Simulation summary

PBEsol predicts that LiCa₂PSe [P4/mmm] (-4.5% biaxial strain parallel to (001), zero out-of-plane strain) has a lowest optical phonon at the zone centre (negative if imaginary) of -83.87 cm⁻¹.

PET-OMAD-S (machine-learned potential) gives KLiMgTe₂ [I4̄m2] an energy of formation of -1.02 eV per atom.